First-principles data

At the EAM (force field) level, tetragonal Fe4Co5Ni in P4/mmm, #123 (+3% uniaxial deformation along [100]) shows a volume of 11.3 Å³/atom.